Simulation summary

orthorhombic ordered Nb<sub>0.5</sub>Ta<sub>0.5</sub>VSi<sub>2</sub> (space group Pmmm), pressure: 16 GPa
functional: PET-OMAD-S (machine-learned potential)
cell volume per atom: 13 Å^3/atom